## gas-phase dissociative electron attachment e⁻ + GeH(vinyl) → Ge(vinyl) + H⁻
r2SCAN-D4//ωB97X-D3(BJ) results
remark: not checked against measurements
E_th (thermochemical, 0 K): 2.17 eV

## electron-impact ion-pair formation of Fe⁺ and O⁻ from gas-phase FeO
CCSD(T)//ωB97X-D3(BJ) results
remark: not checked against measurements; some of this molecule's thresholds have a large triples correction; a ground state's spin is unsure
E_th (thermochemical, 0 K): 10.54 eV

## gas-phase dissociative electron attachment e⁻ + SiMe(OEt) → SiMe + OEt⁻
B2GP-PLYP-D3(BJ)//ωB97X-D3(BJ) results
remark: not checked against measurements
E_th (thermochemical, 0 K): 3.10 eV

## gas-phase dissociative ionization e⁻ + SiCl2(OEt) → SiCl(OEt) + Cl⁺ + 2 e⁻
B2GP-PLYP-D3(BJ)//ωB97X-D3(BJ) results
remark: not checked against measurements
E_th (thermochemical, 0 K): 15.57 eV

## gas-phase dissociative ionization e⁻ + MoCp2Me2 → MoCpMe2 + Cp⁺ + 2 e⁻
PBE0-D3(BJ)//ωB97X-D3(BJ) results
remark: not checked against measurements; a ground state's spin is unsure
E_th (thermochemical, 0 K): 11.76 eV

## gas-phase ion-pair formation e⁻ + MgH(NHMe) → Mg(NHMe)⁺ + H⁻ + e⁻
ωB97M-V//ωB97X-D3(BJ) results
remark: not checked against measurements
E_th (thermochemical, 0 K): 9.24 eV

## gas-phase ion-pair formation e⁻ + NbCl4(SMe) → NbCl3(SMe)⁺ + Cl⁻ + e⁻
PBE0-D3(BJ)//ωB97X-D3(BJ) results
remark: not checked against measurements
E_th (thermochemical, 0 K): 6.88 eV

## gas-phase ion-pair formation e⁻ + Ga(MeCp) → Ga⁺ + MeCp⁻ + e⁻
CCSD(T)//ωB97X-D3(BJ) results
remark: not checked against measurements
E_th (thermochemical, 0 K): 7.90 eV

## reaction TaO(NH2)(g) + e⁻ → TaO⁻(g) + NH2(g)
r2SCAN-D4//ωB97X-D3(BJ) results
remark: not checked against measurements
E_th (thermochemical, 0 K): 3.24 eV

## gas-phase dissociative ionization e⁻ + Se(vinyl)Cl → Se(vinyl)⁺ (rearranged) + Cl + 2 e⁻
r2SCAN-D4//ωB97X-D3(BJ) results
remark: not checked against measurements; a ground state's spin is unsure
E_th (thermochemical, 0 K): 11.03 eV

## dissociative electron capture by gaseous WCl2Br to give WClBr + Cl⁻
r2SCAN-D4//ωB97X-D3(BJ) results
remark: not checked against measurements; a ground state's spin is unsure
E_th (thermochemical, 0 K): 0.94 eV

## electron-impact ion-pair formation from gas-phase IrH(PF3) giving Ir(PF3)⁺ and H⁻
PBE0-D3(BJ)//ωB97X-D3(BJ) results
remark: not checked against measurements; includes a large, rough spin-orbit shift
E_th (thermochemical, 0 K): 10.34 eV

## reaction RuI2(CO)4(g) + e⁻ → RuI2(CO)3⁻(g) + CO⁺(g) + e⁻
ωB97M-V//ωB97X-D3(BJ) results
remark: not checked against measurements
E_th (thermochemical, 0 K): 12.61 eV

## gas-phase dissociative ionization e⁻ + Nb(NtBu)F → NbF + NtBu⁺ (rearranged) + 2 e⁻
PBE0-D3(BJ)//ωB97X-D3(BJ) results
remark: not checked against measurements
E_th (thermochemical, 0 K): 11.12 eV

## gas-phase dissociative electron attachment e⁻ + Mo(NtBu) → Mo⁻ + NtBu
r2SCAN-D4//ωB97X-D3(BJ) results
remark: not checked against measurements; a ground state's spin is unsure
E_th (thermochemical, 0 K): 2.54 eV

## dissociative (e,2e) reaction of gas-phase SnCl3(NC4H8) leading to neutral SnCl3 and structurally rearranged NC4H8⁺, ligand: pyrrolidino
B2GP-PLYP-D3(BJ)//ωB97X-D3(BJ) results
remark: not checked against measurements
E_th (thermochemical, 0 K): 7.73 eV